Computed values

Within r²SCAN, (Zn, Sn) co-doped layered hexagonal GaN with 25% Zn and 25% Sn on the cation sites, layers held flat (cell and ions relaxed to zero stress, single Ga24Zn12Sn12N48 SQS cell) (remark: not checked against measurements) is found to have a lattice constant a of 3.414 Å and a lattice constant c of 4.843 Å.
Pca2₁ HfO2 with 6.25% Sn on the cation sites ((001)-oriented film at 0% biaxial strain, single Hf30Sn2O64 special quasirandom structure) was studied in r2SCAN+rVV10 (remark: not checked against measurements), where its lattice constant a equals 5.235 Å, its lattice constant b equals 5.015 Å and its lattice constant c equals 5.046 Å.
Within r2SCAN+rVV10, Cr-doped wurtzite GaN with Cr on 8.33% of cation sites (cell and ions relaxed to zero stress, single Ga44Cr4N48 SQS cell) (remark: not checked against measurements) is found to have a lattice constant a of 3.184 Å and a lattice constant c of 5.173 Å.
Within r2SCAN+rVV10, zinc blende Al0.67Sc0.33N with C on 2.08% of the anion sites and O on 2.08% of the anion sites (stress-free, one quasi-random Al32Sc16CN46O cell) (remark: not checked against measurements) is found to have a lattice constant a of 4.533 Å.
Within r²SCAN, (Zn, Ti) co-doped layered hexagonal AlN with 16.7% Zn and 16.7% Ti on the cation sites, layers held flat (0% biaxial strain relative to the wurtzite phase's (0001) plane, one Al32Zn8Ti8N48 SQS cell) (remark: not checked against measurements) is found to have a lattice constant a of 3.168 Å and a lattice constant c of 4.530 Å.
Within r²SCAN, wurtzite GaN with Zn on 25% of the cation sites and Ge on 25% of the cation sites (stress-free, one quasi-random Ga24Zn12Ge12N48 cell) (remark: not checked against measurements) is found to have a lattice constant a of 3.190 Å and a lattice constant c of 5.196 Å.
Be-doped rock-salt MgO (8 Be replacing Mg in 16 formula units) (zero-stress geometry in I41/a, lowest-energy atomic arrangement found, axes chosen so that apc ≤ bpc ≤ cpc) was studied in LDA (remark: not checked against measurements; the rock-salt cell is probably only metastable; the rock-salt cell is far from its ideal form), where its lattice constant a equals 3.953 Å, its lattice constant b equals 4.246 Å, its lattice constant c equals 4.246 Å and its volume per formula unit equals 17.82 Å³.
Within LDA, h-BN-like Al0.75Sc0.25N with 6.25% Hf and 2.08% compensating vacancies on the cation sublattice, constrained to be planar (+2% biaxial strain relative to the wurtzite phase's (0001) plane, one Al32Sc12Hf3N48 SQS cell) (remark: not checked against measurements) is found to have a lattice constant a of 3.323 Å and a lattice constant c of 4.337 Å.
Within GGA-PBEsol, wurtzite-type GaN with strontium substituted on 8.33% and hafnium on 8.33% of the cation sites (cell and ions relaxed to zero stress, single Ga40Sr4Hf4N48 SQS cell) (remark: not checked against measurements) is found to have a lattice constant a of 3.280 Å and a lattice constant c of 5.262 Å.
(Be, Ge) co-doped layered hexagonal GaN with 16.7% Be and 16.7% Ge on the cation sites, layers held flat (cell and ions relaxed to zero stress, single Ga32Be8Ge8N48 SQS cell) was studied in r²SCAN (remark: not checked against measurements), where its lattice constant a equals 3.203 Å and its lattice constant c equals 4.846 Å.
Within r2SCAN+rVV10, anatase TiO2 with 2 W_Ti + 1 Ti vacancy per 16 f.u. (most stable arrangement identified, C2 cell fully relaxed at 0 GPa, ideal anatase axis convention with a ≤ b) (remark: not checked against measurements) is found to have a lattice constant a of 3.798 Å, a lattice constant b of 3.798 Å, a lattice constant c of 9.426 Å, a volume per formula unit of 33.99 Å³ and a largest deviation of a cell angle from 90° of 0.3 degrees.
Within GGA-PBEsol, Sn-substituted perovskite SrZrO3 (4 Sn on Zr sites per 8 formula units) (single SQS, zero stress, space group P-1, pseudocubic axes a ≤ b ≤ c) (remark: not checked against measurements) is found to have a lattice constant a of 4.061 Å, a lattice constant b of 4.069 Å, a lattice constant c of 4.070 Å, a volume per formula unit of 67.27 Å³, a mean bond angle at the anions that join octahedra of 156.2 degrees and a largest deviation of a cell angle from 90° of 0.4 degrees.
Within GGA-PBEsol, zinc-blende-type AlN alloyed with Li and Ta at cation fractions of 4.17% and 4.17%, respectively (cell and ions relaxed to zero stress, single Al44Li2Ta2N48 SQS cell) (remark: not checked against measurements) is found to have a lattice constant a of 4.403 Å.
a (111)-oriented CaTiO3/CaZrO3 perovskite superlattice (period of 1 + 1 cation planes, relaxed to zero stress, P21/c, pseudocubic frame with a ≤ b ≤ c) was studied in GGA-PBEsol (remark: not checked against measurements), where its lattice constant a equals 3.892 Å, its lattice constant b equals 3.904 Å, its lattice constant c equals 3.904 Å, its volume per formula unit equals 59.30 Å³, its mean bond angle at the anions that join octahedra equals 149.0 degrees and its largest deviation of a cell angle from 90° equals 1.6 degrees.
Within r²SCAN, rock salt AlN with Li on 12.5% of the cation sites and P on 12.5% of the cation sites (stress-free, one quasi-random Al36Li6P6N48 cell) (remark: not checked against measurements) is found to have a lattice constant a of 4.041 Å.
(Zn, Sn) co-doped layered hexagonal AlN with 8.33% Zn and 8.33% Sn on the cation sites, layers held flat (cell and ions relaxed to zero stress, single Al40Zn4Sn4N48 SQS cell) was studied in GGA-PBEsol (remark: not checked against measurements), where its lattice constant a equals 3.335 Å and its lattice constant c equals 4.295 Å.
orthorhombic yttrium cobalt silicide (YCoSi2) (No. 63) was studied in r²SCAN, where its lattice constant a equals 4.0245 Å, its lattice constant b equals 16.1672 Å and its lattice constant c equals 3.9589 Å.
Sc,V-codoped polar orthorhombic HfO2 (Pca2₁) with 3.12% Sc and 3.12% V on the cation sites (cell and ions relaxed to zero stress, single Hf30ScVO64 SQS cell) was studied in r²SCAN (remark: not checked against measurements), where its lattice constant a equals 5.262 Å, its lattice constant b equals 5.021 Å and its lattice constant c equals 5.055 Å.
Within GGA-PBEsol, (Ca, Si) co-doped layered hexagonal GaN with 16.7% Ca and 16.7% Si on the cation sites, layers held flat (+2% biaxial strain relative to the wurtzite phase's (0001) plane, one Ga32Ca8Si8N48 SQS cell) (remark: not checked against measurements) is found to have a lattice constant a of 3.302 Å and a lattice constant c of 4.835 Å.
Within r2SCAN+rVV10, zinc-blende-type Al0.75Sc0.25N alloyed with Mg and Zr at cation fractions of 4.17% and 4.17%, respectively (cell and ions relaxed to zero stress, single Al32Sc12Zr2Mg2N48 SQS cell) (remark: not checked against measurements) is found to have a lattice constant a of 4.529 Å.
Within r2SCAN+rVV10, As-substituted zinc blende Al0.75Sc0.25N (4.17% of anion sites) (cell and ions relaxed to zero stress, single Al36Sc12N46As2 SQS cell) (remark: not checked against measurements) is found to have a lattice constant a of 4.539 Å.
Within HSE06, Sc/H co-substituted polar orthorhombic ZrO2, Sc at 3.12% of the cation sublattice and H at 1.56% of the anion sublattice (cell and ions relaxed to zero stress, single Zr31ScO63H SQS cell) (remark: not checked against measurements) is found to have a lattice constant a of 5.262 Å, a lattice constant b of 5.055 Å and a lattice constant c of 5.084 Å.
Within LDA, wurtzite GaN with Be on 12.5% of the cation sites and Ge on 12.5% of the cation sites (stress-free, one quasi-random Ga36Be6Ge6N48 cell) (remark: not checked against measurements) is found to have a lattice constant a of 3.105 Å and a lattice constant c of 5.062 Å.